Calculated properties

transition-state theory on rev-vdW-DF2//r²SCAN+rVV10 (no better than guessing on published processes) gives the initial uptake of MoCl5 after the inhibitor pyridine (100 Pa; a layer with a one-molecule gap in each cell wherever it stays) on clean TiN(100) vs. a-SiO₂ with 4.1 OH/nm² (precursor at 10 Pa) (remark: this method missed its lab check on sticking probabilities; first steps on ideal surfaces, not a film's selectivity; one patch of a glass that a learned potential made; the slab has a lower form; this approach missed its lab check on selectivity; uptake on SiO2 may be too low; uptake on TiN(100) may be too high) an orders of magnitude in uptake-rate ratio, TiN(100) over SiO₂, at 250 °C of 2.0 and an orders of magnitude in uptake-rate ratio, TiN(100) over SiO₂, at 550 °C of 2.8.
PBE0-D3(BJ)//ωB97X-D3(BJ) predicts that the electron-impact fragmentation of RuI(CO)₄ gas into the cation Ru(CO)₄⁺ and the atomic anion I⁻ (remark: not checked against measurements) has a thermochemical threshold at 0 K of 6.51 eV.